{"formula": "Ta8Sn", "sg": "I4/mmm", "case": "(301) surface", "xc": "PBEsol", "work function [eV]": 4.72}
{"formula": "Sr3Nb2O7", "sg": "Cmcm", "case": "(111) surface", "xc": "r2SCAN", "work function [eV]": 2.07}
{"formula": "SmAuPb intermetallic", "sg": "P63/mmc", "case": "(10-12) face", "xc": "r2SCAN", "work function [eV]": 3.82}
{"formula": "Hf4ZrC4", "sg": "P-1", "case": "(22-1) surface", "xc": "r2SCAN", "work function [eV]": 3.42}
{"formula": "ZrTaOs", "sg": "Imma", "case": "(110) surface", "xc": "r2SCAN", "work function [eV]": 3.91}
{"formula": "SrRh3Ge2", "sg": "P6/mmm", "case": "(11-21) surface", "xc": "r²SCAN+rVV10", "work function [eV]": 4.18}
{"formula": "Zr3CuN (zirconium copper nitride)", "sg": "Cmcm", "case": "(130) face", "xc": "r2SCAN", "work function [eV]": 3.70}
{"formula": "La3Ru8B6 (lanthanum ruthenium boride)", "sg": "Fmmm", "case": "(011) face", "xc": "PBEsol", "work function [eV]": 3.72}
{"formula": "Sc2GeS", "sg": "I41/amd", "case": "(100) face", "xc": "r2SCAN", "work function [eV]": 4.02}
{"formula": "SrPtSi3 (strontium platinum silicide)", "sg": "I4mm", "case": "(100) face", "xc": "r2SCAN", "work function [eV]": 3.86}
{"formula": "LiSr3Pd intermetallic", "sg": "P-1", "case": "(10-1) face", "xc": "r2SCAN", "work function [eV]": 2.63}
{"formula": "Nd2Rh4In3 intermetallic", "sg": "Cmce", "case": "(111) face", "xc": "r2SCAN", "work function [eV]": 3.43}
{"formula": "YMg4Cu intermetallic", "sg": "Cmmm", "case": "(230) face", "xc": "r2SCAN", "work function [eV]": 3.68}
{"formula": "NdNiGa", "sg": "Pnma", "case": "(210) surface, no spin", "xc": "r2SCAN", "work function [eV]": 3.42}
{"formula": "Hf2Ge", "sg": "I4/mcm", "case": "(312) surface", "xc": "r²SCAN+rVV10", "work function [eV]": 3.94}
{"formula": "Bi3InTe4 (bismuth indium telluride)", "sg": "R-3m", "case": "(0001) face", "xc": "r²SCAN+rVV10", "work function [eV]": 4.80}